two-atom system of uncharged C and Pb in free space, lowest state found, E(AB) − E(A) − E(B) by scalar-relativistic LDA (remark: not checked against measurements) → pair potential V(r) at r = 0.2 Å 7778.7 eV, pair potential V(r) at r = 0.25 Å 4841.6 eV, pair potential V(r) at r = 0.3 Å 3173.1 eV, pair potential V(r) at r = 0.35 Å 2147.5 eV, pair potential V(r) at r = 0.4 Å 1505.8 eV, pair potential V(r) at r = 0.45 Å 1088.8 eV
two-atom system of uncharged Cr and Lu in free space, lowest state found, E(AB) − E(A) − E(B) by scalar-relativistic r2SCAN (remark: not checked against measurements) → pair potential V(r) at r = 0.3 Å 9457.1 eV, pair potential V(r) at r = 0.35 Å 6283.2 eV, pair potential V(r) at r = 0.4 Å 4259.0 eV, pair potential V(r) at r = 0.45 Å 2948.2 eV, pair potential V(r) at r = 0.5 Å 2094.5 eV, pair potential V(r) at r = 0.6 Å 1126.4 eV
two-atom system of uncharged S and Sr in free space, lowest state found, E(AB) − E(A) − E(B) by scalar-relativistic ωB97M-V (remark: not checked against measurements) → pair potential V(r) at r = 0.5 Å 1193.3 eV, pair potential V(r) at r = 0.6 Å 676.7 eV, pair potential V(r) at r = 0.7 Å 421.2 eV, pair potential V(r) at r = 0.8 Å 277.5 eV, pair potential V(r) at r = 0.9 Å 185.8 eV, pair potential V(r) at r = 1 Å 123.9 eV
two-atom system of uncharged As and Cd in free space, lowest state found, E(AB) − E(A) − E(B) by scalar-relativistic r2SCAN (remark: not checked against measurements) → pair potential V(r) at r = 2.2 Å 0.460 eV, pair potential V(r) at r = 2.4 Å -0.145 eV, pair potential V(r) at r = 2.6 Å -0.377 eV